When CsNaO2 in C2/c is calculated with DFT (r2SCAN), the density is 3.802 g/cm³, the mean distance to the nearest neighbour is 2.033 Å, the lattice constant a is 7.219 Å, the lattice constant b is 7.080 Å, the lattice constant c is 6.843 Å and the β of the conventional cell is 110.2 °.